Calculated properties

Within r²SCAN, the fcc Cu Σ13 (510)[001] symmetric tilt grain boundary containing Ti (on a Cu site at a distance of 2.2 Å from the grain boundary plane, 1 solute atom per 0.98 nm² of boundary) (remark: this method missed its lab check) is found to have a solute segregation energy, referenced to a substitutional site in bulk Cu (negative values favour segregation) of -0.18 eV.